Computed values

With HSE06 on r2SCAN geometries, we obtain for beryllium-doped silicon (Fd-3m) with a substitutional dopant concentration of 3.9×10²⁰ cm⁻³ (0.781 at.%) (periodic dopants in the neutral charge state, lattice vectors of the r2SCAN-relaxed undoped host, spin-orbit effects omitted) (remark: not checked against measurements; the mass is rough, as the band is strongly mixed) a Fermi-surface band velocity as a fraction of the undoped band's, corrected for folding by the dopant superlattice of 0.94.